First-principles data

We ran PBEsol on HSE06 geometries on lanthanum at the aluminum position adjacent to zirconium at the aluminum position in α-Al2O3 (#167) (+2 charge state, S = 1/2, symmetry close to C1) and found that its combined contribution of all aluminum atoms to the net spin magnetisation is -0.01 electrons, its combined contribution of all lanthanum atoms to the net spin magnetisation is 0.04 electrons, its combined contribution of all oxygen atoms to the net spin magnetisation is 0.96 electrons and its combined contribution of all zirconium atoms to the net spin magnetisation is 0.00 electrons.

We ran TASK on r2SCAN geometries on S-doped GaP (F-43m, 7.7×10²⁰ cm⁻³, 3.12% of P sites substituted) (non-SOC calculation, ordered array of neutral impurities, host at its undoped r2SCAN lattice constants) (remark: not checked against measurements) and found that its energy shift of the top of the valence band on doping, with the cores of the host atoms lined up is -0.070 eV, its remaining spectral weight at the top of the valence band is 98 %, its fraction of the valence band edge state on sulfur is 1.3 %, its E_C(doped) − E_C(undoped) with the host cores aligned is -0.069 eV, its Bloch spectral weight of the CB edge is 90 % and its atom-projected weight of S at the conduction band edge E_C is 3.5 %.

When gaseous SiCl2(OH) (name: dichloro(hydroxo)silicon) is calculated with G0W0@ωB97X-D3(BJ)//ωB97X-D3(BJ) (remark: not checked against measurements), the ionisation energy of occupied level 7, counted from the highest, degenerate levels grouped is 13.9 eV, the ionisation energy of occupied level 8, counted from the highest, degenerate levels grouped is 13.9 eV, the ionisation energy of occupied level 9, counted from the highest, degenerate levels grouped is 14.5 eV, the ionisation energy of occupied level 10, counted from the highest, degenerate levels grouped is 14.9 eV, the ionisation energy of occupied level 11, counted from the highest, degenerate levels grouped is 16.3 eV and the ionisation energy of occupied level 12, counted from the highest, degenerate levels grouped is 16.7 eV.

When ruthenium at the germanium position in rutile GeO2 (#136) (charge 0, spin 1, about D2h symmetry, nucleus: Ge with 6 O at 1.86 to 1.91 Å, 3.46 Å from the atom with the most spin, mean of 4 alike) is calculated with HSE06 hybrid DFT, the C_Q(⁷³Ge) is 17.8 MHz, the η_Q is 0.62, the ∫(ρ↑ − ρ↓) dV over the atom's Voronoi cell is 0.003 electrons, the local s-channel spin population (PAW-sphere projection) is 0.001 electrons, the local p-channel spin population (PAW-sphere projection) is 0.001 electrons and the d-orbital spin population in the atom's PAW sphere is 0.001 electrons.

We ran DD-PBE0 on HSE06 geometries on O on N's site next to O on N's site in wurtzite AlN (P63mc) (charge +1, spin 1/2, about Cs symmetry, nucleus: N with 4 Al at 1.88 to 1.89 Å, 1.88 Å from the atom with the most spin) (remark: this charge is never the stable one) and found that its a_iso(¹⁴N) is 27.2 MHz, its ¹⁴N dipolar HFCC A_dip (A∥ = A_iso + 2A_dip) is 1.89 MHz, its C_Q(¹⁴N) is -0.38 MHz and its ∫(ρ↑ − ρ↓) dV over the atom's Voronoi cell is 0.050 electrons.

When a surface Mo atom (bonded to 10 Mo, and to 2 C and Ni of the adsorbate; 0.2 Å above the adsorbate-free surface's top heavy atom; one of 3 alike) beside intact adsorbed NiCp2 on bare Mo(110) (coverage 0.89 per nm²) is calculated with PBEsol ΔSCF on r2SCAN+rVV10 geometries (remark: its lab check passed, but had no case like this; partly dissociated, with a bond stretched by over 18%; at best metastable, as a reacted form is lower), the Mo 3d5/2 BE (vs. E_F, one-point calibration to experiment) is 227.83 eV and the Mo 3d5/2 binding energy shift relative to the substrate peak is -0.07 eV.

When iron at the gallium position adjacent to magnesium at the gallium position in wurtzite GaN (charge 0, spin 2, about Cs symmetry, nucleus: Fe with 4 N at 1.85 to 1.93 Å, part of the defect and with the most spin) is calculated with r2SCAN on HSE06 geometries (remark: transition-metal guests' couplings missed their lab check; the orbital term is left out, and may be large), the A_iso(⁵⁷Fe) is -10.4 MHz and the anisotropic ⁵⁷Fe hyperfine coupling constant b (A∥ = a + 2b) is -1.47 MHz.

When vacancy-mediated calcium diffusion in Ta2N (#162) (at a Ta lattice site with a paired Ta vacancy, rich limits bounded by the pure elements or by spontaneously forming vacancies, no competing compounds included) is calculated with optB86b-vdW on r2SCAN geometries (remark: the same calculation in r2SCAN missed its lab check; diffusion in real samples may be far faster), the activation energy for diffusion including vacancy formation in the tantalum-rich limit is 6.22 eV and the activation energy for diffusion including vacancy formation in the nitrogen-rich limit is 4.68 eV.